First-principles data

HSE06 predicts that NpAsSe in P4/nmm, No. 129 has a density of states within about 0.2 eV of the Fermi level of 0.295 states/eV per atom, a spin polarisation near the Fermi level of 41.81 % and a largest spin moment on one atom of 3.583 μB.

AM05 predicts that B2 rhodium aluminide has a density of states within about 0.2 eV of the Fermi level of 0.298 states/eV per atom and a mean Fermi velocity of 5.371 10⁵ m/s.

r2SCAN+D3(BJ) predicts that CuCsAs in C2/m, No. 12 ((100) biaxial strain, ε = -0.5%) has a density of states within about 0.2 eV of the Fermi level of 0.611 states/eV per atom.

PBEsol gives Tb<sub>6</sub>FeBi<sub>2</sub> in #189 (remark: doubtful) a density of states within about 0.2 eV of the Fermi level of 5.144 states/eV per atom, a spin polarisation near the Fermi level of -82.11 % and a largest spin moment on one atom of 5.992 μB.